DFT results

Compound	Symmetry	System	Theory	Net spin moment of the cell [μB]	Largest spin moment on one atom [μB]
ordered Hg0.5Cd0.5S	Cm, #8	Cu_Cd center (site 2 of 3), 1 in 9	HSE06	1	0.427